formula, space group, system, theory, DOS within ~0.2 eV of E_F [states/eV per atom], E_strain [meV/atom], stress along the uniaxial loading direction (positive for tension) [GPa]
hexagonal silicon carbide, "P6₃/mmc, no. 194", +1% uniaxial strain along [11-20], LDA, 0.114, 1.441, 5.517